formula & symmetry & system & expt. & theory & remark & result \\
\hline
CsCl-type RuSi & Pm$\bar{3}$m, No. 221 & ε_[111] = -2.4%, uniaxial & - & PBEsol+DMFT & - & maximum long-time d-shell magnetic moment in the paramagnetic phase 0.000 μB; maximum instantaneous local moment of a d shell 1.396 μB; quasiparticle mass enhancement 1.057 \\
SrRhGa6 & P4/mmm & - & - & WC & - & volume 19.1 A^3/atom \\
Cd5SSe3Te & R3m & at 8 GPa & - & HSE & - & cell parameter a 4.186 Å; c lattice constant 51.43 Å; ρ$_{calc}$ 6.119 g/cm3; average nearest-neighbor distance 2.542 Å; minimum first-shell distance around Cd 2.445 Å; maximum first-shell Cd–neighbour separation r$_{max}$ 2.707 Å \\
AgAlSeSiTe$_{3}$ & P1, No. 1 & - & - & GGA-PBEsol & doubtful & directional harmonic mean hole mass ⟨1/m$_{h}$*⟩⁻¹ 0.325 m_e \\
GaLa$_{3}$O & P4/mmm, No. 123 & - & - & MACE-MPA-0 (machine-learned potential) & doubtful: it relaxed to a cell whose proportions differ from the given one's by over 8% & elastic stiffness c44 28.66 GPa; VRH Poisson's ratio 0.336; v$_{L}$ (polycrystal) 3.587 km/s; transverse wave speed c$_{T}$ in a polycrystalline solid 1.782 km/s; Θ$_{D}$ (elastic) 205.4 K \\
Cr$_{2}$In$_{3}$NiO$_{6}$ & C2/m, No. 12 & - & - & GGA-PBEsol & not the ground state & ΔH$_{f}$ -1.30 eV per atom \\
AgAl$_{2}$CuS$_{4}$ & I$\bar{4}$2m, No. 121 & - & - & LDA & - & computed lowest direct band-gap energy E$_{dir}$ 1.322 eV \\
rhombohedral AlBiO$_{3}$ & - & biaxial ε$_{∥}$ = +0.8%, (11$\bar{2}$0) plane & - & TM & - & volume 11.1 A^3/atom \\
ordered GaP$_{0.6}$Sb$_{0.4}$ & R3m, No. 160 & biaxial ε$_{∥}$ = +1%, (11$\bar{2}$0) plane & - & GGA-PBEsol & without LO-TO splitting & maximum zone-center phonon frequency (no LO-TO splitting) 348 cm⁻¹ \\
MnRe3Ga4Si4 & I4mm & +1.5% uniaxial strain along [110] & - & revPBE0 & - & computed VBM–CBM gap 1.69 eV \\
AsMo & P$\bar{6}$m2, No. 187 & ε_[0001] = -3%, uniaxial & - & r²SCAN & - & room-temperature resistivity 13.9 micro-ohm cm \\
Co$_{2}$LaMn & R$\bar{3}$m, No. 166 & - & - & HSE & doubtful: it relaxed to a cell whose proportions differ from the given one's by over 8% & ΔH$_{f}$ -0.04 eV per atom \\
wurtzite AlN & - & ε_[0001] = +0.5%, uniaxial & unstrained AlN (2H, P63mc): band gap 6.2 eV (300 K) & SCAN+rVV10 & - & computed VBM–CBM gap 4.94 eV \\
Hf2Sn & Cmmm & - & - & r²SCAN & without LO-TO splitting & maximum zone-center phonon frequency (no LO-TO splitting) 177 cm⁻¹ \\
CaO$_{8}$P$_{2}$Zr & C2/m, No. 12 & in the unit cell of SrZrP$_{2}$O$_{8}$ & - & HSE & - & computed VBM–CBM gap 5.57 eV \\
Cu$_{10}$InSn & C2/m, No. 12 & - & - & GGA-PBEsol & without LO-TO splitting & maximum zone-center phonon frequency (no LO-TO splitting) 240 cm⁻¹ \\